compound & symmetry & case & functional & remark & result \\
\hline
a single Ru adatom on one layer of pseudomorphic Nb on Mo(110) & - & - & r²SCAN+rVV10 & the added element's arrangement is assumed & d_min(adatom–Nb) at the saddle point of the lowest-energy hopping path 2.36 angstrom; height h at the TS of the most favorable hop, above the top atom of the clean surface 1.84 angstrom; Bader charge at the transition state of the lowest-barrier hop -0.86 e; abs(μ_spin) on the adatom (Hirshfeld, easiest-hop saddle) 0.00 μ_B \\
isolated neutral Sc–Y diatomic system & - & lowest electronic state found, spin-unrestricted & scalar-relativistic r²SCAN & - & expectation value of S² at a separation of 0.6 Å 2.01; expectation value of S² at a separation of 0.7 Å 0.00; expectation value of S² at a separation of 0.8 Å 2.01; expectation value of S² at a separation of 0.9 Å 2.01; expectation value of S² at a separation of 1 Å 6.01; expectation value of S² at a separation of 1.1 Å 6.01 \\
the aqueous cleavage of the Si-O bond of Si(OH)-O at a corner of the cube Si8O12, whose other corners bear H (a cluster model of SiO2) by OH⁻ & - & 3 further explicit waters, etchant at 1 mol/L, associative path & r²SCAN-D4/SMD//B3LYP-D4 & this method missed its lab check; the change with temperature is unreliable & lg(k/s⁻¹) per bond from Eyring theory at 80 °C and c(etchant) = 1 mol/L 2.6 \\
amorphous HfAl2O5 & - & reaction Al-O + H2O → Al-OH + H-O of one molecule with one Al-O bond, at one 1.75 Å bond picked as typical, with the attacked Al bonded to 4 O, and the leaving O to 1 Al and 2 Hf at angles of 96° and 126° to the bond, at the transition state & r²SCAN+rVV10 & a learned potential made the glass; other bonds change too; the attacked bond doesn't fully break & QTAIM charge of the attacked Al center 2.51 e; q_Bader(leaving O) -1.40 e; net atomic charge of the molecule's O from Bader analysis -1.39 e; Bader charge of the transferred hydrogen 0.64 e \\
wurtzite-type Zn0.67Mg0.33O with strontium substituted on 4.17% of the cation sites & - & stress-free, one quasi-random Zn30Mg16Sr2O48 cell, single domain & HSE06 & the same calculation in r2SCAN+rVV10 missed its lab check & piezoelectric strain constant d33 14.4 pm/V; piezoelectric strain constant d31 -6.4 pm/V; piezoelectric strain constant d15 -9.4 pm/V; substrate-clamped piezoelectric response d33,f along c 7.51 pm/V \\
clean (001)-oriented C54 TiSi2 surface & - & F atom (bonded to C, and to Ti of the surface; F-C 1.57 Å, F-surface Ti 2.10 Å; one of 2 alike) of intact adsorbed hexafluorobutadiene, coverage 0.64 per nm² & r²SCAN+rVV10 & the thin slab distorts; the surface is metastable, as it has a lower form; at best metastable, as a reacted form is lower & z − z(top heavy atom of the adsorbate-free surface) 2.0 angstrom \\
an adlayer of atomic C on Si-terminated PtSi(011) (axes b < a < c) & - & 1.58 nm² cell & RPBE//rev-vdW-DF2 & not checked against measurements; the surface itself rearranges; lies above a mixture of thinner and denser layers in rev-vdW-DF2 & mean formation energy per adsorbate at 5.7 per nm², against CH4(g) and H2(g) 3.45 eV; mean formation energy per adsorbate at 6.3 per nm², against CH4(g) and H2(g) 3.50 eV; mean formation energy per adsorbate at 7.6 per nm², against CH4(g) and H2(g) 3.56 eV \\
vacancy-compensated Sr-doped Pca2₁ ZrO2 (Sr on 6.25% of cation sites, vacancies on 3.12% of O sites) with the dopants filling adjacent cation planes normal to b in turn & - & stress-free, Zr30Sr2O62 cell & HSE06 on r²SCAN+rVV10 geometries & not checked against measurements & computed electronic band gap (counting any defect levels) 4.95 eV \\
Ba-doped polar orthorhombic ZrO2 (Pca2₁) with Ba on 3.12% of cation sites and charge-compensating vacancies on 1.56% of O sites & - & clamped to the polar phase's (111) plane at -3% biaxial strain, in its own lowest orientation, one quasi-random Zr31BaO63 cell & LDA & not checked against measurements & energy relative to the polar o-phase (Pca2_1) film 0.0 meV per formula unit \\
organosilicate glass (SiCOH) with CH3/Si = 1 (Si22C22O33H66 model) & - & one NH3 molecule, at one cell's bottleneck, centred 1.51 Å from the nearest atom of the undisturbed glass, closest contact H to H 2.10 Å & r²SCAN+rVV10 & the glass is a bond-switching model; one of the path's saddles is unconfirmed, so the barrier may be too low & jump length across the barrier 3.2 angstrom; maximum net displacement of a glass atom in the jump over the barrier 1.7 angstrom; ETS − E(shallower site) for that single hop at coarser settings 0.20 eV; Em of that single hop from its lower-energy site (coarser settings) 0.21 eV \\
free-standing 2H-phase MoTe2 monolayer with one Te atom replaced by N2 & - & - & r²SCAN+rVV10 with spin–orbit coupling & such values missed their lab check & (0/1-) level relative to the valence band maximum 0.84 eV; (0/1-) level's depth below the conduction band minimum 0.20 eV; defect level ε(0/-1) with respect to the vacuum level -4.11 eV \\
aqueous equilibrium [MoOF2(OH)2]⁻ + HF ⇌ [MoOF3(OH)(H2O)]⁻ & - & - & r²SCAN-D4/SMD//B3LYP-D4 with no outer waters & not checked against measurements, and ωB97M-V/SMD's mean absolute error on binding constants is 8.1 log units & log10 equilibrium constant (25 °C) 6.3 \\
substitutional Ni on the Al site at the Σ5(210)[001] symmetric tilt grain boundary of CsCl-type NiAl & - & 2.73 solute atoms per nm² & PBEsol + Landauer transport & the same calculation in r2SCAN missed its lab check on pure metals' clean boundaries; may not be converged & ΔγGB (specific resistance change from the clean GB) 0.179 fΩ m²; resistance–area product (RA) 0.962 fΩ m²; mean reflection coefficient for electrons 49.6 %; Landauer conductance per unit cross-sectional area 0.5155 ×10¹⁵ S/m² \\
Rh(111) under a methylated silica monolayer that faces it with 4 metal-bound oxygens per Si8O12 cell & - & a model of a low-k dielectric & RPA & not checked against measurements; an idealized interface; sensitive to the k-points & energy gained as the hydroxylated monolayer bonds to the metal and releases H2 (positive if favorable) 0.004 J/m² \\
the gas-phase dissociative ionization e⁻ + ZnEt(CF3) → Zn(CF3)⁺ + C2H5 + 2 e⁻ & - & - & r²SCAN-D4//ωB97X-D3(BJ) & not checked against measurements & thermochemical threshold Eth(0 K) 10.89 eV \\
dissociative ionisation of gas-phase Al2Cl6 by electron impact, giving AlCl3⁺, neutral AlCl3 and 2 outgoing electrons & - & - & B2GP-PLYP-D3(BJ)//ωB97X-D3(BJ) & not checked against measurements & thermochemical threshold Eth(0 K) 12.77 eV \\
rhodium & Fm-3m & free-standing 0.94 nm thick (110) film, 7 atomic layers, 300 K, current along [001] & RPBE on rescaled r²SCAN geometries & not checked against measurements; functionals differ widely on its moments & width-normalized ballistic conductance at ΔEF = -0.2 eV 18.0 G₀/nm; width-normalized ballistic conductance at ΔEF = -0.1 eV 19.6 G₀/nm; width-normalized ballistic conductance at ΔEF = +0.1 eV 18.4 G₀/nm; width-normalized ballistic conductance at ΔEF = +0.2 eV 18.9 G₀/nm \\
SiF4 adsorbed on the bare (0001) facet of Co & - & coverage 1.19 per nm², intact & r²SCAN+rVV10 & this method missed its lab check & energy of adsorption, negative when adsorption is favorable -0.31 eV \\
amorphous indium gallium zinc oxide with an atomic ratio of In:Ga:Zn = 2:2:1 & - & O atom (neighbours Ga at 1.84 Å (which has 4 O), In at 2.11 Å (5 O), In at 2.22 Å (5 O)), defect-free, quenched sample 6 & r2SCAN & not checked against measurements; a learned potential made the glass & initial-state ΔBE(O 1s) vs. the O mean in the defect-free film -0.01 eV \\
gas-phase dissociation Mo(NtBu)H⁺ → MoH + NtBu⁺ (rearranged) & - & - & ωB97M-V//ωB97X-D3(BJ) & not checked against measurements; unsure, as CCSD(T) disagrees & dissociation energy at 0 K 3.47 eV \\
molecular O2 interstitial defect in a-InGaZnO4 cooled at a rate of 270 K ps⁻¹ & - & at a site beside a void where it rests at charge 0 as a triplet O2 molecule, with O bonded to In at 2.57 Å, and O bonded to no metal & DD-PBE0 & a learned potential made the glass; not checked against measurements, and a related check on crystals missed; one site in one model & (0/2-) level's depth below the conduction band minimum 0.93 eV; (0/1-) level's depth below the conduction band minimum 1.19 eV; (1-/2-) level's depth below the conduction band minimum 0.67 eV \\
electron-impact ion-pair formation of Mn⁺ and I⁻ from gas-phase MnI & - & - & r²SCAN-D4//ωB97X-D3(BJ) & not checked against measurements & thermochemical threshold Eth(0 K) 6.76 eV \\
SiF2CH3 on the Ru/Si-terminated CsCl-type RuSi(110) surface & - & - & rev-vdW-DF2 & - & d_min(Si–Ru), adsorbate Si to surface Ru 2.42 angstrom; C–H bond length in the adsorbate 1.10 angstrom; C–Si bond length in the adsorbate 1.86 angstrom; Si–F bond length in the adsorbate 1.63 angstrom \\
interstitial Au impurity in a-Si:H with hydrogen concentration of 10 at.% & - & Fermi level at mid-gap & PBEsol on r²SCAN geometries & not checked against measurements; a learned potential made the glass; no lower charge was tried & q of the most stable charge state -1 e \\
the aqueous cleavage of the Si-Cl bond of Si(SiH3)3-Cl (a cluster model of silicon after a halogen's etch) by F⁻ & - & 3 further explicit waters, etchant at 1 mol/L, associative path & ωB97M-V/SMD//B3LYP-D4 & this method missed its lab check; rough, as its top isn't a saddle & Gibbs free energy barrier at 25 °C (largest rise from the reactants or any preceding minimum) 46.3 kJ mol⁻¹; lg(k/s⁻¹) per bond from Eyring theory at 25 °C and c(etchant) = 1 mol/L 4.7 \\
zinc blende Ge0.5Si0.5 & - & Na incorporated on the Si sublattice (NaSi), with the pure elements as reservoirs & r²SCAN with HSE06 band edges & not checked against measurements & E_form (EF at midgap) 3.13 eV; stable charge state q at midgap EF 0.00 e \\
an adatom of F on free-standing monolayer 1T-PtSe2 & - & - & HSE06 & such sites, shapes and spins missed their lab check & total spin magnetisation (q = +1) 0.0 μ_B; separation between the F atom and its closest neighbour, Se, for q = +1 1.75 angstrom; perpendicular height of the F atom above the sheet's outermost atomic plane for q = +1 1.56 angstrom; atomic charge of F by Bader partitioning, total charge +1 -0.60 e; total spin magnetisation (q = 0) 1 μ_B; separation between the F atom and its closest neighbour, Se, for q = 0 1.83 angstrom \\
famatinite Cu3SbS4 & I-42m & r2SCAN structure & r2SCAN & it has a gap, or nearly one, in some functional, so may be no metal & Sharvin conductance per unit area through the (001) plane 0.0531 ×10¹⁵ S/m²; Sharvin conductance per unit area through the (100) plane 0.0608 ×10¹⁵ S/m²; Sharvin conductance per unit area through the (110) plane 0.0618 ×10¹⁵ S/m²; Sharvin conductance per unit area through the (101) plane 0.0597 ×10¹⁵ S/m²; Sharvin conductance per unit area through the (111) plane 0.0605 ×10¹⁵ S/m² \\
the gas-phase dissociative electron attachment e⁻ + Ru(allyl)Br(CO)2 → RuBr(CO)2⁻ + allyl & - & - & PBE0-D3(BJ)//ωB97X-D3(BJ) & not checked against measurements & thermochemical threshold Eth(0 K) -0.41 eV \\
a-InZnO (In:Zn = 2:1) & - & O atom (of a hydroxyl; neighbours In at 2.21 Å (which has 6 O), In at 2.28 Å (6 O); H at 0.967 Å; 0.97 Å from the defect) at an O vacancy holding two H (charge +2; as one H on metal and a hydroxyl; the missing O was bonded to 2 In and 2 Zn; nearest metals In at 2.0 Å, Zn at 2.1 Å, In at 2.7 Å, Zn at 3.3 Å and Zn at 3.4 Å) & HSE06 on r²SCAN geometries & such values missed their lab check; a learned potential made the glass & NQCC C_Q for ¹⁷O -6.32 MHz; quadrupolar asymmetry parameter ηQ 0.37 \\
4H-silicon carbide & P63mc & defect pair of a H interstitial defect and Mg incorporated on the Si sublattice (H_i–Mg_Si), 4H polytype, charge -1, Cs symmetry, local vibrational mode: the 3rd highest of 3, a bend or wag of H across its bond to C, in a phonon gap & r2SCAN & its lab check passed, but had no case like this & wave number within the harmonic approximation 704 1/cm \\
isolated neutral Mn–Tl diatomic system & - & lowest electronic state found & scalar-relativistic r²SCAN & - & energy difference ΔE between the second-lowest and lowest electronic configurations found at a separation of 1.6 Å 0.58 eV; energy difference ΔE between the second-lowest and lowest electronic configurations found at a separation of 1.8 Å 0.60 eV; energy difference ΔE between the second-lowest and lowest electronic configurations found at a separation of 2 Å 0.40 eV; energy difference ΔE between the second-lowest and lowest electronic configurations found at a separation of 2.2 Å 0.07 eV; energy difference ΔE between the second-lowest and lowest electronic configurations found at a separation of 2.4 Å 0.49 eV; energy difference ΔE between the second-lowest and lowest electronic configurations found at a separation of 2.6 Å 0.44 eV \\